First-principles data

Calculations on HfAg₂TeO₆ (Fm-3m, no. 225) with DFT (r2SCAN) yield a distance to the next valence band of 0.00 eV.